Computed values

Within r²SCAN+rVV10, the ligand transfer F* + SiF3Cl → Cl* + SiF4, which hands Cl to a top Zn atom (originally bonded to 4 F and 1 O) on fluorinated hexagonal wurtzite (P6_3mc) ZnO(10-10) with 11.9 F/nm² (1.34 nm² cell) (remark: other bonds change too; the saddle covers only a later part of the step; the saddle may be that of another motion; the surface is metastable, as it has a lower form) is found to have a zero-point correction to the activation barrier (from an intermediate) of -0.02 eV and a ΔZPE‡ (separated reactants → TS) of 0.05 eV.

Within HSE, a nearest-neighbor Mg_Si–Mg_Si pair in alpha-quartz silicon(IV) oxide (charge -1, spin 1/2, about C1 symmetry, nucleus: O with 1 O at 1.32 Å and 1 Mg at 2.25 Å, part of the defect and with the most spin) is found to have a ¹⁷O principal hyperfine coupling constant (smallest in magnitude) of 67.0 MHz, a ¹⁷O principal hyperfine coupling constant (middle by magnitude) of 68.3 MHz, a principal component of A(¹⁷O) with the largest absolute value of -290 MHz and a core-polarization contribution to the ¹⁷O isotropic hyperfine coupling constant of 99.4 MHz.

An O atom (bonded to 1 In and 2 Ga at 1.87 to 2.08 Å) in amorphous In-Ga oxide (In:Ga = 1:5) (defect-free, quenched sample 3) was studied in r²SCAN (remark: such values missed their lab check; a learned potential made the glass), where its C_Q(¹⁷O) equals 6.31 MHz and its asymmetry η_Q of the quadrupole coupling tensor equals 0.28.

a shorted capacitor of tetragonal (P4mm) PbZr0.5Ti0.5O3 (001) between V(001) electrodes (16 cation planes thick, ending in (Zr,Ti)O2 below and PbO above, ordered alloy, bcc V strained to fit the film, single domain) was studied in RPBE on r²SCAN+rVV10 geometries (remark: not checked against measurements; the electrode is strained by up to 5.3%; a band edge is near the Fermi level in r2SCAN+rVV10, so carriers may spill into the film; an interface reacted; carriers spilled into the film in r2SCAN+rVV10, so barriers and fields reflect a pinned band edge, not the interface), where its difference in electron barrier height averaged over both contacts (upward minus downward polarisation) equals -0.08 eV.